First-principles data

FeThBr6 (P-1) by r2SCAN+U => volumetric mass density 4.96 g/cc, energy relative to competing phases 69 meV per atom
PrMn3Te2O12 (P1) by DFT-r2SCAN => volumetric mass density 5.62 g/cc
Mn2SbI (P4mm) by r2SCAN+rVV10 => volumetric mass density 5.08 g/cc, energy relative to competing phases 247 meV per atom, E_coh 2.98 eV/atom
Li2TlAgF6 (R-3) by DFT-r2SCAN => volumetric mass density 4.82 g/cc, energy relative to competing phases 203 meV per atom, E_coh 3.46 eV/atom
LaCo5P3 (Cmcm) by DFT-r2SCAN => volumetric mass density 7.42 g/cc, energy relative to competing phases -5 meV per atom, E_coh 4.91 eV/atom, total density of states (TDOS) at EF 0.43 per eV per atom; vs observed: density 7.22 g/cm³ (X-ray density, X-ray diffraction)
LaGdFe2O6 (Pmc21) by r2SCAN+U => volumetric mass density 7.03 g/cc
CsTl4I5 (R-3m) by DFT-PBE => volumetric mass density 6.09 g/cc, energy relative to competing phases 51 meV per atom, E_coh 2.34 eV/atom
LiMn2F6 (P4_2/mnm) by DFT-PBE => volumetric mass density 3.57 g/cc, energy relative to competing phases -4 meV per atom, E_coh 4.35 eV/atom, total density of states (TDOS) at EF 0.22 per eV per atom
Be3O(P2O7) (R3m) by r2SCAN+rVV10 => volumetric mass density 2.31 g/cc, energy relative to competing phases 158 meV per atom, E_coh 5.79 eV/atom
rutile NiF2 (P42/mnm) by DFT-r2SCAN => volumetric mass density 4.84 g/cc, energy relative to competing phases -521 meV per atom, E_coh 4.39 eV/atom; vs observed: density 4.7 g/cm³ (tetragonal), cohesive energy 4.26 eV per atom (heats of formation)
RbYbPt3 (P-3m1) by DFT-r2SCAN => volumetric mass density 11.94 g/cc, E_coh 4.64 eV/atom, total density of states (TDOS) at EF 1.15 per eV per atom
zircon-type TiSiO4 by r2SCAN+U => volumetric mass density 3.99 g/cc, energy relative to competing phases 118 meV per atom
CeThN3 (C2/m) by DFT-r2SCAN => volumetric mass density 8.86 g/cc, energy relative to competing phases 63 meV per atom, E_coh 6.39 eV/atom
K2SrCr2O8 (R-3m) by DFT-r2SCAN => volumetric mass density 3.42 g/cc, energy relative to competing phases -10 meV per atom, E_coh 4.90 eV/atom
Th2IrCl2 (P-3m1) by HSE06+D3 => volumetric mass density 8.97 g/cc
HfFe4Co (F-43m) by DFT-r2SCAN => volumetric mass density 9.66 g/cc, E_coh 5.02 eV/atom, total density of states (TDOS) at EF 0.794 per eV per atom